Computed values

According to HSE06, a neutral gallium-site vacancy (V_{Ga}) (site 2 of 3) in In₂Ga₅As₂Sb₅ in Imm2 (28 atoms per supercell) has a computed highest occupied to lowest unoccupied eigenvalue gap of 0.000 eV.